First-principles data

Heusler Ru₂NbGa (space group Fm-3m) by PBEsol → volume 14.4 Å³/atom